Simulation summary

formula  symmetry  method  average DOS within approximately ±0.4 eV of the Fermi level [states/eV per atom]
La2Zn2AsP  C2/m  r2SCAN+SOC  0.365